DFT results

DFT (r2SCAN) predicts that Na6CoSe4 (11-20) (P6_3mc, No. 186) (terminated by Na (out of NaSe), with Se (out of NaSe) and Na beneath) has a magnetic moment within the atomic spheres of the uppermost Co atoms of 2.40 μB.

DFT (r2SCAN) gives double perovskite Sr2CuTeO6 (001) (terminated by half a plane of Sr, with O beneath) a magnetic moment within the atomic spheres of the uppermost Cu atoms of 0.64 μB.

DFT (r2SCAN) gives the (201) surface of Gd2Cu2In (P4/mbm) (ending in Cu over Gd) a magnetic moment within the atomic spheres of the uppermost Gd atoms of 7.21 μB.

DFT (r2SCAN) gives Mn5Si2 (110) (P4_12_12, No. 92) (Mn8Si2-terminated, with Mn beneath) a magnetic moment within the atomic spheres of the uppermost Mn atoms of 3.91 μB.

DFT (r2SCAN) predicts that the (310) surface of Mn2Ga5 (P4/mbm) (ending in Ga over Mn) has a magnetic moment within the atomic spheres of the uppermost Mn atoms of 3.72 μB.

DFT (r2SCAN) gives the (010) surface of La2ZnIrO6 (P21/c) (ending in 2 O over La) a magnetic moment within the atomic spheres of the uppermost Ir atoms of 0.43 μB.

DFT (r2SCAN) gives SrZnPdF6 (11-20) (P312, No. 149) (F-terminated, with F and F beneath) a magnetic moment within the atomic spheres of the uppermost Pd atoms of 0.00 μB.

DFT (r2SCAN) gives FeNi3 (10-11) (P6_3/mmc, No. 194) (terminated by 2 Ni, with FeNi beneath) a magnetic moment within the atomic spheres of the uppermost Ni atoms of 0.89 μB and a magnetic moment within the atomic spheres of the uppermost Fe atoms of 3.20 μB.